According to r2SCAN+rVV10//rev-vdW-DF2, *CH3C(CH)O + *O → *CH3C(C)O + *OH on Mo(110) (remark: not checked against measurements) has a surface reaction energy ΔE, each adsorbate in its own cell of 0.80 eV. According to rev-vdW-DF2, CH2CCH2(a) → CH2CCH(a) + H(a) on the Ru(10-11) facet (remark: not checked against measurements) has a surface reaction energy ΔE, each adsorbate in its own cell of -0.51 eV.